* LaZnAl2Si [I4mm]: r2SCAN-L calculated band-gap energy 0.00 eV